| compound | case | theory | remark | result |
|---|---|---|---|---|
| a-Si3N4 slab terminated by NH2 (4.3 nm⁻²) and NH (4.3 nm⁻²) | reaction phenol → OPh* + H* (by O-H scission, opening one of the surface's Si-N bonds), lateral cell area: 1.16 nm² | HSE06-D3(BJ)//r2SCAN+rVV10 | not checked against measurements; its edge-sharing tetrahedra may be unusually reactive; one patch of a glass that a learned potential made; the slab has a lower form | reaction energy before product desorption, relative to the separated reactants -1.41 eV |
| Si DB (back bonds: 2 Ge, 1 O) near the HfO2/SiO2/Si0.75Ge0.25(001) interface (Si0.75Ge0.25 pseudomorphic to Si) | 0.4 Å into the Si0.75Ge0.25 from interface 4, the lower (001) face of Si0.75Ge0.25 against SiO2, total charge 0, reaction: among the atoms of Si-H + HCl, a step that breaks Si-H, O-H and Hf-Cl and forms Si-Cl and H-H | DFT (r2SCAN) | one path at one site in one model; a more direct path may be much lower; not checked against measurements | forward activation energy 2.08 eV |
| GeO2 film on the Ge(001) substrate in model 2 | Ge atom (bonded to 4 O at 1.73 to 1.75 Å; 1.6 Å into the amorphous GeO2 from the interface) in a stack | HSE06 ΔSCF | atoms' shifts narrowly missed their lab check; one small model of the interface; includes this model's interface dipole | Ge 2p core-level shift with respect to the mean binding energy in the germanium interior 1.98 eV |
| amorphous indium gallium zinc oxide with an atomic ratio of In:Ga:Zn = 2:1:2 | O atom (neighbours Zn at 1.95 Å (which has 4 O), In at 2.09 Å (6 O), In at 2.16 Å (6 O), In at 2.26 Å (6 O)), defect-free quenched configuration #2, spectral broadening 1 eV, measured ZnO peak used as the energy calibration standard | r2SCAN with half a core hole | such values missed their lab check; a learned potential made the glass | O K-edge absorption onset at a cross section of 0.25 Mb 531.90 eV; spectral centroid Ec of the oxygen K-edge absorption in the range 528 to 548 eV 538.67 eV; position of the 1st of 2 absorption peaks at the O K edge 534.2 eV; energy of the 2nd of 2 peaks in the O K-edge XANES 539.8 eV |
| SiCl4* ⟶ SiCl3* + Cl* at the Si-terminated (011) facet of IrSi (lattice constants b < a < c) | - | optB88-vdW//rev-vdW-DF2 | not checked against measurements | reaction energy for separately adsorbed reactants and products -1.57 eV |
| amorphous GaZnO_x (Ga/Zn = 2/1) | O atom (bonded to 2 Ga and 1 Zn; 3.49 Å from the defect) at interstitial H (charge -1; as a hydroxyl; nearest metals Ga at 2.5 Å, Ga at 2.5 Å, Zn at 2.9 Å, Ga at 3.0 Å and Ga at 3.2 Å) | LAK on r2SCAN geometries | such values missed their lab check; a learned potential made the glass; metals trap two of the electrons, and in HSE06 such forms are almost never as stable as charge +1; includes a lasting rearrangement of the glass | C_Q(¹⁷O) 4.36 MHz |
| amorphous indium gallium zinc oxide with an atomic ratio of In:Ga:Zn = 1:3:6 | Ga atom (neighbours O at 1.80, 1.81 and 1.87 Å; H at 1.65 Å; nearest metal Zn at 2.64 Å; 1.65 Å from the defect) at an O vacancy holding one H (charge +1; as H on metal; the missing O was bonded to 2 Ga and 2 Zn; nearest metals Ga at 1.9 Å, Zn at 2.1 Å, Zn at 2.5 Å, Ga at 3.0 Å and Zn at 3.1 Å) | DFT (r2SCAN) | not checked against measurements; a learned potential made the glass; without the cell's charged background, about 0.2 eV higher per unit of positive charge; with the core hole its sign may differ | initial-state Ga 1s core-level shift (CLS) from the mean Ga binding energy in the defect-free film -0.03 eV; initial-state gallium 1s core-electron binding energy minus that of the same atom without the defect 0.14 eV |
| aqueous cleavage of the Ge-F bond of [GeF5-F]²⁻ by water | 3 further explicit waters, in pure water, dissociative path | ωB97M-V/SMD//B3LYP-D4 | this method missed its lab check; in ωB97M-V/SMD it lies below a neighboring minimum, so is no barrier from that side; continuum solvation is poor at so high a charge | Gibbs energy of the Ge–O bond-forming transition state (TS2) at 25 °C measured from the reactants at infinite separation 83.1 kJ mol⁻¹ |
| polar orthorhombic ZrO2 (space group 29) with cation-site Yb at 12.5% and compensating O vacancies on 3.12% of the O sublattice | zero pressure, one Zr28Yb4O62 SQS | DFT-LDA | not checked against measurements; the polar phase is strongly distorted; the atoms moved further after the cell was relaxed, which leaves some stress; 4f levels left out | theoretical VBM–CBM gap (counting any defect levels) 3.63 eV |
| surface reaction CHCCHCCCHCO_ads → CHCCHCCCH_ads + CO_ads over Ru(10-11) | - | r2SCAN+rVV10//rev-vdW-DF2 | the same calculation in rev-vdW-DF2 missed its lab check | forward activation barrier from the adsorbed reactant 1.20 eV |
| amorphous InGaO_x (In/Ga = 2/1) | O atom (bonded to 1 In and 2 Ga; 3.88 Å from the defect) at an O vacancy (charge +2; the missing O was bonded to 3 In and 1 Ga; nearest metals Ga at 2.1 Å, In at 2.2 Å, In at 2.6 Å, In at 2.6 Å and Ga at 3.3 Å) | HSE06 on r2SCAN geometries | such values missed their lab check; a learned potential made the glass | C_Q(¹⁷O) 4.30 MHz |
| (101)-oriented alpha-cristobalite SiO2 with 4.9 Q3 Si-OH surface sites per nm² | band of the O-H stretch of weakly hydrogen-bonded OH bonded to Si (the higher in wavenumber of 2 such; 2 modes per cell) at the reacting site after the step O-H* + HfBr4 → O-HfBr3* + HBr, lateral cell size 1.6 nm² | DFT (PBEsol) | not checked against measurements; the product may have lower forms; rough, from few k-points | total in-plane IR intensity per cell (both components added) 740 km/mol |
| lithium–beryllium neutral-atom pair in isolation | different orbitals for different spins, lowest state found | scalar-relativistic r2SCAN | - | difference between the numbers of majority- and minority-spin electrons at 0.05 Å 3; difference between the numbers of majority- and minority-spin electrons at 0.07 Å 3; difference between the numbers of majority- and minority-spin electrons at 0.1 Å 3; difference between the numbers of majority- and minority-spin electrons at 0.125 Å 1; difference between the numbers of majority- and minority-spin electrons at 0.15 Å 1; difference between the numbers of majority- and minority-spin electrons at 0.2 Å 1 |
| amorphous indium gallium zinc oxide with an atomic ratio of In:Ga:Zn = 2:2:1 | O atom (neighbours Ga at 1.89 Å (which has 4 O), In at 2.12 Å (6 O), In at 2.31 Å (5 O)), quenched structure 1, no defects | LAK ΔSCF on r2SCAN geometries | not checked against measurements; a learned potential made the glass | XPS chemical shift ΔEb of the O 1s level relative to its mean in the defect-free film 0.35 eV |
| MoO2Cl2(a) → MoOCl2(a) + O(a) on the Mo(110) surface with a preadsorbed chlorine density of 8.0 atoms/nm² | simulation cell of 1.12 nm² in the surface plane | RPBE//rev-vdW-DF2 | the saddle has no imaginary mode on a rigid slab; the layer rearranges into a higher form than its reference, and a lower one may exist | transition-state level on the energy profile, with the gas-phase reactant as zero 1.85 eV; change in transition-state energy from the clean surface, with both energies relative to the gas 4.66 eV |
| a-InGaZnO4 at a low density of 5.53 g/cm³ | In atom (bonded to 6 O; 2.72 Å from the defect) at an O vacancy holding two H (charge +2; as one H on metal and a hydroxyl; the missing O was bonded to 1 In and 2 Ga; nearest metals Ga at 1.7 Å, In at 2.2 Å, Ga at 2.5 Å, Zn at 3.0 Å and Ga at 3.5 Å) | LAK on r2SCAN geometries | such values missed their lab check, which had only other elements; a learned potential made the glass | indium-115 quadrupolar coupling C_Q 180 MHz |
| the gas-phase reaction Hf(NMe2)4 + HF → HfF(NMe2)3 + HNMe2 | - | ωB97M-V//PBE0-D3(BJ) | not checked against measurements | enthalpy of reaction at 298 K -117.0 kJ mol⁻¹; reaction Gibbs free energy at 298 K and 1 bar -124 kJ mol⁻¹; reaction Gibbs free energy at 500 K and 1 bar -130 kJ mol⁻¹; reaction Gibbs free energy at 700 K and 1 bar -135 kJ mol⁻¹ |
| H2O(ads) on O-precovered Rh(111) with an O areal density of 7.9 × 10^14 cm⁻² | simulation cell of 1.01 nm² in the surface plane | optB88-vdW//rev-vdW-DF2 | the same calculation in rev-vdW-DF2 missed its lab check on clean surfaces; the layer rearranges into a higher form than its reference, and a lower one may exist; the search may have missed a lower arrangement of the layer | surface binding energy of the adsorbate, Eb (negative if bound) -0.48 eV; adsorption energy difference from the bare surface (positive if weaker) 0.04 eV |
| second intermediate in the aqueous cleavage of the Si-O bond of Si(CH3)(OH)2-OH (a cluster model of a low-k organosilicate) by HF | 3 further explicit waters, etchant at 1 mol/L, associative path; at this point: adduct | B3LYP-D4/C-PCM | - | Si(central)–O(leaving) bond length 1.679 Å; interatomic distance between Si and F in the new bond 1.709 Å; angle between the newly formed bond and the leaving-group bond 93 deg |
| formation of [SiF4(H2O)2] from [SiF3(OH)(H2O)] and HF in aqueous solution | - | ωB97M-V/SMD//B3LYP-D4 with no outer waters | not checked against measurements, and ωB97M-V/SMD's mean absolute error on binding constants is 8.1 log units | log K at 25 °C 4.9; ΔG° of reaction at 25 °C -28.2 kJ mol⁻¹ |
| cubic boron arsenide | N in an interstitial position, q = +1, defect density 1×10²⁰ cm⁻³, without phonon-carrier scattering | HSE06 (partly with r2SCAN force constants) + T-matrix and Boltzmann transport | the same calculation in r2SCAN missed its lab check on dopants that give free carriers; from a small supercell, whose images affect the defect strongly; rough, as an atom is too loosely held to be harmonic | mode-averaged phonon-defect scattering rate at ν = 1.5 THz 0.71 ns⁻¹; mode-averaged phonon-defect scattering rate at ν = 2 THz 2.9 ns⁻¹; mode-averaged phonon-defect scattering rate at ν = 3 THz 94 ns⁻¹; mode-averaged phonon-defect scattering rate at ν = 4 THz 100 ns⁻¹; mode-averaged phonon-defect scattering rate at ν = 6 THz 54 ns⁻¹; mode-averaged phonon-defect scattering rate at ν = 8 THz 50 ns⁻¹ |
| dissociative electron capture by gaseous NbO2(OH) to give NbO(OH)⁻ and atomic oxygen | - | r2SCAN-D4//ωB97X-D3(BJ) | not checked against measurements; a ground state's spin is unsure | minimum energy thermochemically required for the reaction at 0 K 5.79 eV |
| anatase TiO2 co-doped with 1 Sc and 1 Sb on Ti sites per 8 formula units | lowest-energy ordering found, stress-free Cm structure, ideal anatase setting with a ≤ b, clamped single-domain response at 0 K | r2SCAN+rVV10 with PBEsol's Born charges and ε∞ | this method missed its lab check; the cell is polar, so this may be a frozen ferroelectric's response | effective dielectric constant along the a axis over a ±1 MV/cm field range 72.7; a-axis polarisation induced by a field of 1 MV/cm 6.35 μC/cm2; a-axis stored energy density U at 1 MV/cm 2.49 J/cm³ |
| an O vacancy with added F near the interface of amorphous Al2O3 on amorphous InGaZn4O7 | 6.4 Å into the amorphous InGaZn4O7 from interface 1 | hybrid DFT (HSE06) | one site in one model; shallow levels aren't counted | stable charge state q for any EF in the a-InGaZn4O7 gap 1 e |